Calculated properties

* RuTl2Cl2Br4 in C2/m, monoclinic: PET-OMat-S (machine-learned potential) V/N 31 Å^3/atom